Calculated properties

a-InGaZnO4 (cooling rate 270 K/ps), O atom (bonded to 2 In, 1 Ga and 1 Zn at 1.83 to 2.23 Å), sample 6, generated by quenching, no defect introduced
functional: LAK on r²SCAN geometries
remark: such values missed their lab check; a learned potential made the glass; the sign means little, as η is near 1
C_Q (e²qQ/h) of ¹⁷O: 2.88 MHz